Q: What does vdW-DF2 give for rhombohedral S (space group R-3)?
A: The calculated band gap is 1.8 eV.
When S (Fddd) is measured, the band gap is 2.65 eV (direct).

Q: What does hybrid DFT (HSE06) give for iseite (Mn$_2$Mo$_3$O$_8$) (r2SCAN+U relaxed structure)?
A: The calculated band gap is 2.6 eV.

Task: estimate the r²SCANh result for Pb$_2$V$_2$O$_5$(SeO$_3$)$_2$ (space group P$\bar{1}$, No. 2).
Answer: calculated band gap 3.5 eV
When Pb2V2O5(SeO3)2 (triclinic) is measured, the band gap is 2.39 eV.

Q: What does r²SCAN0 give for high-temperature Ru$_2$Ge$_3$?
A: The calculated band gap is 1.5 eV.
In the lab, Ru2Ge3 (P-4c2) shows a band gap of 0.34 eV (high-temperature, thermal gap).

Q: What does BEEF-vdW give for B1 potassium fluoride?
A: The calculated band gap is 6.0 eV.
Experiment gives KF (Fm-3m) a band gap of 11.0 eV (rock-salt, approximate).

Task: estimate the r²SCAN0 result for Eu$_3$Fe$_5$O$_{12}$ garnet.
Answer: calculated band gap 4.3 eV

Task: estimate the r²SCAN-L result for CsAg$_5$Te$_3$ (space group P4$_2$/mnm, No. 136).
Answer: calculated band gap 0.2 eV

Task: estimate the HSE06+D3 result for Bi2WO6 (space group Pca21).
Answer: calculated band gap 3.3 eV

Q: What does LC-ωPBE give for pseudobrookite-type magnesium dititanate (at the r²SCAN equilibrium geometry)?
A: The calculated band gap is 9.9 eV.
As measured, it has a band gap of 3.6 eV (298 K).

Q: What does B3LYP give for orthorhombic silicon disulfide (remark: it relaxed far from the starting structure)?
A: The calculated band gap is 4.9 eV.

Task: estimate the HSEsol result for antifluorite magnesium silicide.
Answer: calculated band gap 0.5 eV
Experiment gives Mg2Si (Fm-3m) a band gap of 0.77 eV (antifluorite, 0 K, indirect).

Q: What does HSE06+D3 give for Cs$_5$P$_5$Se$_{12}$ (space group P$\bar{4}$, No. 81)?
A: The calculated band gap is 2.2 eV.
Experiment gives Cs5P5Se12 (P-4) an optical gap of 2.17 eV (approximate, absorption edge).